Computed values

According to BEEF-vdW on rescaled rev-vdW-DF2 geometries, C migration (inward) at C54 TiSi$_2$(111) (Si termination) (axes a < b < c, 1.5 C atoms/nm², from its most stable site up to 2.15 Å deep to that 2.15 to 4.3 Å deep) (remark: not checked against measurements; the clean surface is partly reconstructed; a host atom moved far off its site) has an overall barrier (without zero-point energy) of 1.06 eV.

At the HSE06 ΔSCF on r²SCAN+rVV10 geometries level, a C atom (in C13H17HfO4; bonded to O and 3 C) of the adsorbed product of the step O-Hf(MeCp)2(OMe)* + O3 → O-Hf(MeCp)(OMe)(MeCpO3)* (earlier: Hf(MeCp)2Me(OMe) binds at O-H and loses Me as CH4) on α-cristobalite SiO2(101) with 4.9 single silanols per nm² (coverage 0.61 per nm²) (remark: its lab check passed, but had no case like this; the product may have lower forms) shows a core-level C 1s binding energy (from the vacuum level of the adsorbate-free surface, calibrated to one measured line) of 292.29 eV.